The band of the O-H stretch of OH bonded to Hf (one mode per cell) at the reacting site after the step (O)2HfCl2* + H2O → (O)2HfCl(OH)* + HCl (earlier: HfCl4 binds at O-H and loses Cl as HCl, then the grafted group loses Cl as HCl to another O-H) on SiO2 (amorphous, surface OH: 4.1 nm⁻²) (1.5 nm² supercell) was studied in rev-vdW-DF2 (remark: such values missed their lab check in r2SCAN+rVV10; one small patch, and a learned potential made the glass; the product may have lower forms), where its ν̃_harm equals 3761 1/cm.